Calculated properties

At the HSE06 on r2SCAN geometries level, an O atom (bonded to 1 In and 2 Ga; 2.66 Å from the defect) at an O vacancy holding one H (charge +1; as H on metal; the missing O was bonded to 3 Ga; nearest metals Ga at 1.6 Å, Ga at 2.8 Å, Ga at 2.9 Å, In at 3.1 Å and Ga at 3.5 Å) in a-In-Ga-O (cation ratio In:Ga = 1:2) (remark: such values missed their lab check; a learned potential made the glass) shows a nuclear quadrupole coupling constant C_Q of ¹⁷O of 5.24 MHz.

At the rev-vdW-DF2 level, the band of the C-C stretch of CH bonded to two C (mixed with the C-C stretch of CH bonded to two C and Cu; bend of CH bonded to two C and Cu; one mode per cell) at the reacting site after the step RuCp2 → Ru(C5H5)* + C5H5* on Cu(111) (clean) (slab model with a cell area of 0.9 nm²) (remark: such values missed their lab check in r2SCAN+rVV10; the product may have lower forms) shows a harmonic frequency of 1315 cm^-1.

At the RPBE//rev-vdW-DF2 level, the reaction H2O* → OH* + H* on Rh(111) precovered with 3.0 PF3 per nm² (1.01 nm² cell) (remark: not checked against measurements) shows a ΔE_rxn (species adsorbed separately) of 0.31 eV.

At the RPBE on rescaled rev-vdW-DF2 geometries level, Mg_Ni in the outermost plane of the ferromagnetic Ni(111) surface (remark: the same calculation in rev-vdW-DF2 missed its lab check on pure metals) shows a Mg_Ni defect formation energy (μ_Mg from solid Mg, μ_Ni from ferromagnetic bulk Ni) of -0.77 eV and an energy of segregation from the corresponding site 4.0 Å deep to this site (negative if favorable) of -0.70 eV.

According to HSE06, S on O's site next to a vacancy of O in wurtzite ZnO (P63mc) (charge +1, spin 1/2, about Cs symmetry, nucleus: S with 4 Zn at 2.24 to 2.30 Å, part of the defect, 2.24 Å from the atom with the most spin) (remark: this charge is never the stable one; the isotropic part lacks core polarization) has a ³³S HFC tensor principal component (smallest in magnitude) of 14.3 MHz, a ³³S HFC tensor principal component (intermediate in magnitude) of 14.3 MHz and a largest-magnitude principal component of A(³³S) of 29.2 MHz.

At the HSE06 level, an O vacancy near the interface of HfO2/SiO2 on Si(001) (model 2) (1.0 Å into the amorphous SiO2 from interface 3, the second interface of SiO2 with HfO2, at a site bonded to 2 Si) (remark: one site in one model; not converged with the cell's size; this method missed its lab check) shows an effective U for charge state +1 of -0.96 eV.

According to ωB97M-V//ωB97X-D3(BJ), the gas-phase dissociation CrO2(OH)(OiPr) → CrO2(OH) + OiPr (remark: not checked against measurements; the double hybrid and the other functionals disagree) has a ΔE_diss(0 K) of 2.88 eV.

At the HSE06+D3(BJ)//r2SCAN+rVV10 level, an isolated Mg adatom on single-layer MoTe2 (remark: the same calculation in r2SCAN+rVV10 missed its lab check on metal adatoms) shows an adsorption energy referenced to the isolated gas-phase atom (negative if bound) of -0.487 eV.

According to PW6B95-D3(BJ)//ωB97X-D3(BJ), the reactant complex of the gas-phase abstraction Ir(acac)(cod) + CH3 → Ir(cyclo[CH2CH2CHCHCH2CHCHCH])(acac) + CH4 (doublet; acac: acetylacetonate, cod: 1,5-cyclooctadiene) (remark: not checked against measurements) has an enthalpy minus the summed enthalpies of the isolated reactants, all at 298 K of -68.6 kJ mol⁻¹.

At the r2SCAN on HSE06 geometries level, the (Vac_{O}–Sr_{Hf}) defect complex in monoclinic HfO2 (P2_1/c, No. 14) (charge -1, spin 1/2, on the O site with 3 Hf at a mean 2.08 Å, about C1 symmetry, nucleus: O with 3 Hf at 2.05 to 2.16 Å, 3.72 Å from the atom with the most spin) shows an oxygen-17 quadrupole coupling constant (QCC) of 1.38 MHz and an atomic spin population (Voronoi partitioning) of 0.040 electrons.

At the RPBE ΔSCF on r2SCAN+rVV10 geometries level, a C atom (in C6H18N3Ti; bonded to 3 H and N; C-N 1.44 Å) of the adsorbed product of the step Ti(NMe2)4 → Ti(NMe2)3* + NMe2* on bare Ru(0001) (coverage 0.99 per nm²) (remark: not checked against measurements; the product may have lower forms; the hole is probably overscreened in this small cell) shows a core-level C 1s binding-energy shift (relative to C bonded to 3 H and N in gaseous Ti(NMe2)4, a mean over 8 such atoms, after adding the adsorbate-free surface's work function) of -0.37 eV.

At the r2SCAN+rVV10 level, a monolayer of Ga2Se2Te adopting the α-In2Se3 structure, layer sequence Se–Ga–Te–Ga–Se from top to bottom (lowest of a structure search in a 2×2 supercell, clamped to the polar lattice, symmetry P1) (remark: not checked against measurements; rough, as the gap is nearly or fully closed; the polar form is unstable; only roughly relaxed, and may have returned to the polar or another known form) shows a magnitude of the potential step across it of 0.41 V and a thickness measured from the bottom atomic plane to the top atomic plane of 7.27 Å.

At the PBE0-D3(BJ)//ωB97X-D3(BJ) level, the gas-phase insertion Al(CH3CH(CH3)O)(CH3)2 + SiHCl → Al(CH3CH(CH3)O)(SiHClCH3)(CH3) shows an enthalpy of reaction at 298 K of -209.0 kJ mol⁻¹.

At the r²SCAN level, an O atom (neighbours Ga at 1.89 Å (which has 4 O), Zn at 1.93 Å (4 O), In at 2.02 Å (4 O); 3.0 Å from the defect) at an O vacancy with one H 4.1 Å away (charge 0; as H on metal; the missing O was bonded to 2 In, 1 Ga and 1 Zn; the metals nearest to the vacant site are In at 1.9 Å, In at 2.1 Å, Zn at 2.2 Å, Ga at 3.3 Å and Ga at 3.4 Å) in InGaZnO4 with an amorphous structure (remark: not checked against measurements; a learned potential made the glass; it may ionize in a larger cell; this form is never the stable one in HSE06) shows a ¹⁷O Fermi contact term of -37.6 MHz, a smallest-magnitude principal value of the ¹⁷O hyperfine tensor of -26.9 MHz, a principal ¹⁷O HFCC (middle in magnitude) of -27.2 MHz and a largest-magnitude ¹⁷O A-tensor principal component of -58.7 MHz.

According to transition-state theory on RPBE with r2SCAN+rVV10's prefactor, a single Ta atom adsorbed at a close-packed step of Ir(100) (remark: the same calculation in r2SCAN+rVV10 missed its lab check on barriers) has a single-path rate of adatom descent at the step via the hopping mechanism at 25 °C of 1.1e-22 s⁻¹, a single-path rate of adatom descent at the step via the hopping mechanism at 100 °C of 8.7e-16 s⁻¹, a single-path rate of adatom descent at the step via the hopping mechanism at 250 °C of 6.6e-08 s⁻¹ and a single-path rate of adatom descent at the step via the hopping mechanism at 400 °C of 0.0015 s⁻¹.

At the r2SCAN+rVV10 level, the reaction N-H* + N-Si(NH2)3* → (N)2Si(NH2)2* + NH3 (condensation; following N-H* + SiCl4 → N-SiCl3* + HCl and then N-SiCl3* + NH3 → N-SiCl2(NH2)* + HCl and then N-SiCl2(NH2)* + NH3 → N-SiCl(NH2)2* + HCl and then N-SiCl(NH2)2* + NH3 → N-Si(NH2)3* + HCl; the grafted Si is bonded to one NH of the surface) on (0001) face of β-Si3N4 bearing 6.0 NH2 and 6.0 NH per 100 Å² (computational cell spanning 1.50 nm^2) (remark: not checked against measurements) shows an energy of reaction including desorption of the gaseous product of 0.57 eV.

At the BEEF-vdW + harmonic transition-state theory on rescaled rev-vdW-DF2 geometries and vibrations level, O in-diffusion at Al/Ru-terminated RuAl(110) (most weakly bound O adatom at a coverage of 10.5 atoms/nm² (8 per cell), the rest remaining adsorbed, from its most stable surface site to its most stable subsurface site within 2.15 Å of the surface) (remark: not checked against measurements; the saddle leads to a state with another adatom moved) shows a base-10 logarithm of the rate constant in s⁻¹ at 200 °C of -0.1, a base-10 logarithm of the rate constant in s⁻¹ at 300 °C of 2.2 and a base-10 logarithm of the rate constant in s⁻¹ at 400 °C of 3.8.

At the ωB97M-V/SMD//B3LYP-D4 level, the second transition state in the aqueous oxidation of the Si-P bond of SiH2(OH)-PH2 (a cluster model of phosphorus-doped silicon) by H2O2 (3 further explicit waters, etchant at 1 mol/L, multistep oxidation; at this point: 2 H transfers) shows a Si-P Wiberg bond order (bond to the leaving group) of 0.92, an IAO partial charge of the central Si of 1.00 e and an IAO atomic charge on the departing P atom of -0.21 e.

At the r2SCAN on r2SCAN+rVV10 geometries level, a surface W atom (bonded to 10 W, and to C of the adsorbate; level with the adsorbate-free surface's top heavy atom) beside the adsorbed product of the step GaMe3 → GaMe2* + Me* on W(110) (clean surface) (adsorbate coverage of 0.88 per nm²) (remark: the product may have lower forms) shows a ground-state QTAIM charge of W of 0.21 e and a Bader charge of W with the core hole (hole charge included) of -0.38 e.

According to r²SCAN, an O atom (bonded to 3 In and 1 Zn; 3.69 Å from the defect) at interstitial H (charge +1; as a hydroxyl; nearest metals In at 2.6 Å, In at 2.6 Å, In at 2.8 Å, Zn at 2.9 Å and Zn at 3.1 Å) in a-In-Zn-O (cation ratio In:Zn = 1:1) (remark: not checked against measurements; a learned potential made the glass; without the cell's charged background, about 0.2 eV higher per unit of positive charge; with the core hole its sign may differ) has an initial-state O 1s core-level binding energy shift relative to the O average in the defect-free film of 0.40 eV and an initial-state ΔBE(O 1s) vs. the same atom without the defect of 0.39 eV.

At the r2SCAN-D4//ωB97X-D3(BJ) level, the gas-phase dissociative electron attachment e⁻ + BPhCl2 → BCl2 + Ph⁻ (remark: not checked against measurements) shows a thermodynamic energy threshold E_thr at 0 K of 3.87 eV.

According to r2SCAN+rVV10 on r2SCAN geometries, (001) cleavage through a layer of substitutional Re on Mo sites in MoSi2 (I4/mmm, No. 139) (C11b structure, 2.44 Re per nm² or 1 per 4 primitive cells of the plane, charge-neutral cell, cleaved between atomic planes 1.33 Å apart, Si-terminated on both sides) (remark: not checked against measurements) has a change in relaxed work of separation per Re atom (bulk-to-surface segregation energy, negative if embrittling) of -0.14 eV, a relative change in relaxed W_sep vs. the pure crystal of -1.0 % and a relaxed work of separation W_sep (both surfaces combined) of 5.42 J/m2.

At the r²SCAN level, an O atom (bonded to 1 In and 2 Ga; 3.85 Å from the defect) at an O vacancy (charge +2; the missing O was bonded to 2 Ga and 1 Zn; nearest metals Ga at 2.3 Å, Zn at 2.4 Å, Ga at 2.6 Å, Ga at 3.5 Å and Ga at 3.6 Å) in a-InGaZnO (In:Ga:Zn = 1:4:1) (remark: not checked against measurements; a learned potential made the glass; without the cell's charged background, about 0.2 eV higher per unit of positive charge; with the core hole its sign may differ) shows an initial-state O 1s core-level binding energy shift relative to the O average in the defect-free film of 0.61 eV and an initial-state ΔBE(O 1s) vs. the same atom without the defect of 0.01 eV.

At the HSE06 level, defect complex of Sn_Ga and H near the interface of amorphous Al2O3 on amorphous InGaZnO4 (distance from interface 2 into the amorphous InGaZnO4: 2.5 Å) (remark: one site in one model; a metastable level; the glass itself may hold the carrier; includes a wider rearrangement of the stack; this method missed its lab check) shows a thermodynamic transition level ε(+1/0) relative to the valence band maximum of amorphous InGaZnO4 of 1.78 eV.